## monoclinic Y2ScIn3Se6 [C2/m]
r2SCAN+rVV10 results
bulk modulus: 44 GPa

## Ca3Fe2O5Cl2 [I4/mmm]
r2SCAN+U+rVV10 results
bulk modulus: 86 GPa